DFT results

[DFT (LDA)] Ge3C (R3m, rhombohedral): DOS within ~0.4 eV of E_F = 0.127 states/eV per atom
[DFT (PBEsol)] ordered WGe0.25Si1.75 (Amm2, orthorhombic), neutral hydrogen in an interstitial position, 36-atom cell: DOS within ~0.4 eV of E_F = 0.160 states/eV per atom
[DFT (r2SCAN)] TaMoCo4 (F-43m, cubic), niobium substituting for tantalum, 1 in 4: DOS within ~0.4 eV of E_F = 1.545 states/eV per atom
[DFT (r2SCAN)] Cu5NiAl2 (Pn-3m, cubic): DOS within ~0.4 eV of E_F = 0.351 states/eV per atom
[vdW-DF-C09] Ga6N5As (P3m1, trigonal), neutral missing nitrogen atom (site 4 of 5), 36-atom cell: DOS within ~0.4 eV of E_F = 0.171 states/eV per atom
[DFT (LDA)] Si3CSn2 (P3m1), neutral Si interstitial, 24-atom cell: DOS within ~0.4 eV of E_F = 0.241 states/eV per atom
[rev-vdW-DF2] MoVSeTe3 (P3m1, trigonal): DOS within ~0.4 eV of E_F = 0.360 states/eV per atom, spin polarization near the Fermi level = -17.90 %, largest on-site spin moment = 0.798 Bohr magnetons
[PW91] FeCo2Ni (P4/mmm), Cu substituting for Fe, 25% Cu: DOS within ~0.4 eV of E_F = 1.068 states/eV per atom, spin polarization near the Fermi level = -51.47 %, net μ_spin per cell = 22.67 Bohr magnetons, largest on-site spin moment = 2.602 Bohr magnetons
[DFT (LDA)] ZrVC2 (P4/mmm), N substituting for C (next to 4 V and 2 Zr), 1 in 16: DOS within ~0.4 eV of E_F = 0.398 states/eV per atom
[DFT (r2SCAN)] AgCuAl2 (Pmm2, orthorhombic), indium substituting for silver, 25% In: DOS within ~0.4 eV of E_F = 0.308 states/eV per atom
[DFT (r2SCAN)] TaNSe (P4/nmm, tetragonal): DOS within ~0.4 eV of E_F = 0.075 states/eV per atom, polycrystalline shear modulus in the Voigt-Reuss-Hill approximation = 66.09 GPa, isotropic Young's modulus in the Voigt–Reuss–Hill (VRH) scheme = 177.6 GPa, elastic stiffness c11 = 290.3 GPa, elastic stiffness c12 = 194.4 GPa, elastic stiffness c13 = 134.5 GPa
[DFT (PBE)] τ-Ni23B6, platinum substituting for nickel (next to 4 Ni), 1 in 23 (remark: doubtful): DOS within ~0.4 eV of E_F = 1.045 states/eV per atom, spin polarization near the Fermi level = -13.14 %, net μ_spin per cell = 2 Bohr magnetons